Computed values

Formula  Space group  Case  Theory  Remark  Result
diffusion of Mn along the Cu(111)–α-Al2O3(0001) coincidence boundary, Al2O3 being Al-terminated  -  13:4 heterointerface supercell, azimuthal angle 13.9°, misfit strain of -4.2% and -4.2% accommodated in Al2O3  RPBE  the same calculation in r2SCAN missed its lab check; an idealized interface; the cell's two interfaces act on each other across the thin layer  migration barrier of the Mn_Cu–V_Cu complex in the [-101] direction 1.54 eV; migration barrier of the Mn_Cu–V_Cu complex in the [1-21] direction 1.54 eV; migration energy of the Mn interstitial or interstitialcy along [-101] 1.04 eV; migration energy of the Mn interstitial or interstitialcy along [1-21] 1.04 eV
anatase TiO2  I41/amd  N on O's site next to Y on Ti's site, charge -1, spin 1/2, about C2v symmetry, nucleus: Y with 5 O at 2.12 to 2.24 Å and 1 N at 2.34 Å, part of the defect, 2.34 Å from the atom with the most spin  r²SCAN on HSE06 geometries  this charge is never the stable one  net unpaired spin inside the atomic Voronoi polyhedron 0.007 electrons
SiH2(NEt2)2 adsorbed on bare Ti(0001)  -  coverage 0.64 per nm², reacted: split into SiC8H20N2 (on Ti) and 2 × H (on Ti), 1 Si-H and 1 C-H bonds opened  r²SCAN+rVV10  the slab's magnetism is unchecked; the slab's magnetism is probably much exaggerated  Δφ upon adsorption -0.62 eV; absolute Hirshfeld spin moment of the adsorbate 0.59 Bohr magnetons
TiSi2(111) surface reaction SiH2I2* → SiHI2* + H* (C54 structure, Si-terminated slab, 10.3 at./nm² of preadsorbed Cl)  -  1.36 nm² surface supercell  RPBE//rev-vdW-DF2  the layer has a lower arrangement that the search missed; the surface itself rearranges; counts from the reactant's rearranged layer; may include a further rebuilding of the surface; the barrier may be too low, as DFT didn't follow the whole path  transition-state level on the energy profile, with the gas-phase reactant as zero 2.39 eV
OH/H-terminated Si(100)-(2×1) (one of each per dimer, all OH on the same side of the dimer row)  -  reaction O-H* + O-Ta(NMe2)4* → (O)2Ta(NMe2)3* + HNMe2 (later ligand exchange; following O-H* + Ta(NMe2)5 → O-Ta(NMe2)4* + HNMe2; the grafted Ta is bonded to one O of the surface), 1.18 nm² surface cell  r²SCAN+rVV10  this method missed its lab check on barriers; may be largely strain  activation energy 0.40 eV; reverse barrier height measured from the adsorbed product state 0.92 eV; overall barrier height including desorption, max(Ej − Ei) over all states i and later states j 0.56 eV
thermal ALD of Mo2N on Mo/N-terminated β-Mo2N(001) from MoH2Cp2, then NH3  -  doses: 10 Pa for 2 s then 100 Pa for 10 s, with 5 s purges  a mean-field microkinetic model on optB88-vdW//rev-vdW-DF2 (worse than guessing on published processes)  this model missed its lab check; the model lacks some of a nitride's states, so a lack of growth may be false; the precursor already loosens a ligand as it lands; the model has no sink for the precursor's carbon, so any that stays limits growth; saturation is unsure, as dense layers rebuild the surface; no growth of Mo2N, with solid C favoured; that may be false, as this functional puts deposition too far uphill  net growth per cycle (GPC) of Mo at 400 °C 0.00 atoms/nm²; net growth per cycle (GPC) of N at 400 °C 0.00 atoms/nm²
sinoite (Si2N2O)  -  complex of an aluminum dopant on a silicon site and a phosphorus dopant on a silicon site (AlSi–PSi), charge +1, spin 1/2, about C1 symmetry, nucleus: Al with 1 O at 1.74 Å and 3 N at 1.79 to 1.92 Å, part of the defect, 1.92 Å from the atom with the most spin  PBEsol on HSE06 geometries  the isotropic part lacks core polarization  isotropic ²⁷Al HFCC -15.3 MHz; axial part b of the aluminum-27 hyperfine interaction (A∥ = A_iso + 2b) 0.38 MHz
amorphous In-Ga-Zn oxide (In:Ga:Zn = 2:3:1)  -  O atom (bonded to 1 In and 2 Ga at 1.84 to 2.23 Å), defect-free, quenched sample 6  r²SCAN with semicore states  such values missed their lab check; a learned potential made the glass  nuclear quadrupole coupling constant C_Q of ¹⁷O 5.49 MHz
SiO2 on Si(001) (model 2)  -  Si dangling bond (backed by three Si, a centre of the Pb family) with added H near the interface, 1.1 Å into the Si from interface 1  HISS  one site in one model; a lower structure may be missing; the same calculation in HSE06 missed its lab check  energy released on binding a free H atom, with the defect in charge state 0 both before and after 3.41 eV; binding energy relative to an isolated H atom with the Fermi level at the Si valence band maximum (positive = bound) 3.41 eV; hydrogen binding energy referenced to the free atom for a Fermi level in the middle of the silicon band gap (positive when bound) 3.41 eV; hydrogen binding energy referenced to the free atom for a Fermi level at the silicon conduction band edge (positive when bound) 3.31 eV
bixbyite In2O3  Ia-3  N on O's site next to Ti on In's site, charge +2, C1 symmetry, local vibrational mode: the highest of 2, mainly a stretch of O-N  DFT (r2SCAN)  its lab check passed, but had no case like this  ν_harm 800 cm⁻¹; harmonic LVM frequency (defect nitrogen as ¹⁵N instead of ¹⁴N) 785 cm⁻¹; harmonic frequency ω with an O atom 1.51 Å away from the defect's N labeled as ¹⁸O instead of ¹⁶O 783 cm⁻¹
reaction SiH2Cl2* → SiHCl2* + H* on Si-terminated Mo3Si(110) precovered with 3.0 CO per nm²  -  1.35 nm² surface supercell  harmonic transition-state theory on optB88-vdW//rev-vdW-DF2  the same calculation in rev-vdW-DF2 missed its lab check on clean surfaces' barriers  log10 of the reactive sticking probability at 300 °C, assuming no blocking by the layer 0.0
CH3CCH2* → CH3CCH* + H* on the Ni/Si-terminated NiSi(010) surface (lattice parameters b < a < c)  -  -  harmonic transition-state theory on optB88-vdW//rev-vdW-DF2  the same calculation in rev-vdW-DF2 missed its lab check on barriers  log10 of the rate constant of the forward reaction in s⁻¹ at 200 °C 6.8; log10 of the rate constant of the forward reaction in s⁻¹ at 300 °C 7.9; log10 of the rate constant of the forward reaction in s⁻¹ at 400 °C 8.7; log10 of the reverse rate constant in s⁻¹ at 300 °C, per site at unit coverages 5.2